With SevenNet-0 (machine-learned potential), we obtain for an arsenic atom occupying a tellurium lattice site (site 1 of 4) in Cd10SSe5Te4 (P1, No. 1) (site fraction 1/8) a substitution energy of 0.99 eV.